DFT results

We ran rev-vdW-DF2 on H* on Si-terminated tetragonal WSi2(112) with additional Si preadsorbed at a coverage of 9.6 nm⁻² (surface cell area 1.24 nm²) (remark: this method missed its lab check on clean surfaces; the surface itself rearranges) and found that its formation energy (against H2(g)) is -0.42 eV and its change in adsorption energy from the clean surface (positive if weaker) is 0.16 eV.

When monatomic hydrogen adsorbed on the (110) facet of RhAl terminated by both Al and Rh after uptake of 5.9 chlorine adatoms per square nanometer (surface cell area 1.01 nm²) is calculated with r²SCAN+rVV10//rev-vdW-DF2 (remark: the same calculation in rev-vdW-DF2 missed its lab check on clean surfaces), the formation energy (against H2(g)) is -0.47 eV and the change in adsorption energy from the clean surface (positive if weaker) is 0.14 eV.

When SiH3SiH2 adsorbed on Si-terminated Mo3Si(110) precovered with 17.7 F per nm² (1.35 nm² cell) is calculated with r²SCAN+rVV10//rev-vdW-DF2 (remark: the same calculation in rev-vdW-DF2 missed its lab check on clean surfaces; the surface itself rearranges; the layer rearranges into a higher form than its reference, and a lower one may exist; an adsorbed state may be short-lived), the formation energy (against SiH4(g) and H2(g)) is 1.63 eV.

We ran HISS on a Ge vacancy near the interface of SiO2 on Si0.5Ge0.5(001) strained to Si (2.0 Å into the Si0.5Ge0.5 from interface 2, at a site bonded to 1 Ge + 3 Si, Fermi level at the VBM of Si0.5Ge0.5, against Ge) (remark: one site in one model; the defect moves or rebonds away from this site; its rebonding leaves an atom further out short of a bond; not converged with the cell's size; not checked against measurements) and found that its formation energy (charge -3) is 6.09 eV.

When O_i near the a-Al2O3/a-InGaZnO4 interface (3.0 Å into the amorphous InGaZnO4 from interface 2, bonded to 1 In + 1 O + 1 Zn at charge 0, bonded to 1 Al + 2 In + 1 Zn at charge -2, Fermi level at the VBM of amorphous InGaZnO4, against O2 molecules) is calculated with DFT (r2SCAN) (remark: one site in one model; not converged with the cell's size; its depth differs with its charge; not checked against measurements), the formation energy (charge -1) is 1.62 eV.

We ran RPBE//rev-vdW-DF2 on CH2CH2I adsorbed on Ir(111) precovered with 7.8 CO per nm² (1.03 nm² cell) (remark: the same calculation in rev-vdW-DF2 missed its lab check on clean surfaces; the layer rearranges into a higher form than its reference, and a lower one may exist) and found that its formation energy (against CH4(g), HI(g) and H2(g)) is 3.66 eV and its change in adsorption energy from the clean surface (positive if weaker) is 1.87 eV.

We ran hybrid DFT (HSE06) on a Si vacancy near the interface of HfO2/SiO2 on Si(110) (4.4 Å into the Si from interface 1, the upper (110) face of Si against SiO2, at a site bonded to 4 Si, Fermi level at the VBM of Si, against Si) (remark: one site in one model; a nearby site is lower; a lower state of another sort isn't counted; not checked against measurements) and found that its formation energy (charge +1) is 3.75 eV, its formation energy (charge 0) is 3.77 eV and its formation energy (charge -2) is 5.42 eV.

We ran rev-vdW-DF2 on Hf(NH3)I adsorbed on Hf/N-terminated HfN(100) (remark: this method missed its lab check) and found that its formation energy (against Hf(s), HI(g), NH3(g) and H2(g)) is -1.98 eV.

We ran optB88-vdW//rev-vdW-DF2 on adsorbed CH3CH2CH2CH on the Al/Cu-terminated (001) facet of the η2 phase of CuAl (lattice parameters a > c > b) (remark: the same calculation in rev-vdW-DF2 missed its lab check) and found that its formation energy (against CH4(g) and H2(g)) is 2.33 eV.

We ran HISS on interstitial H near the interface of Si3N4 on the polar faces of Al0.25Ga0.75N (0.1 Å into the amorphous Si3N4 from interface 2, the N face, (000-1), of Al0.25Ga0.75N against Si3N4, bonded to 1 N at charge +1, bonded to 1 Si at charge -1, Fermi level at the VBM of Al0.25Ga0.75N, against H2 molecules) (remark: one site in one model; includes a wider rearrangement of the stack; its depth differs with its charge; not checked against measurements) and found that its formation energy (charge -1) is 3.79 eV.

When interstitial H near the interface of Al2O3 on cation-terminated In0.5Ga0.5As(001) (4.4 Å into the amorphous Al2O3 from interface 1, the upper cation-terminated (001) face of In0.5Ga0.5As against Al2O3, bonded to 1 O at charge +1, bonded to 1 Al at charge -1, Fermi level at the VBM of In0.5Ga0.5As, against H2 molecules) is calculated with HISS (remark: one site in one model; not converged with the cell's size; its depth differs with its charge; not checked against measurements), the formation energy (charge +1) is -1.60 eV.

When the CCCO/Rh(100) adsorption system is calculated with RPBE//rev-vdW-DF2 (remark: the same calculation in rev-vdW-DF2 missed its lab check), the formation energy (against CH4(g), H2O(g) and H2(g)) is 5.19 eV.